First-principles data

LaYBiTe in R3m | HSE (remark: doubtful: it includes the strain energy of another functional's geometry) | energy of formation: -1.47 eV/atom
Mn6Ge2P in P-62m | GGA-PBEsol (remark: doubtful: it relaxed to a cell whose proportions differ from the given one's by over 8%) | energy of formation: -0.29 eV/atom